DFT results

At the r2SCAN-L level, Ni<sub>2</sub>LaAsN (space group Cmcm, #63) shows an average volume per atom of 14.7 Å^3/atom.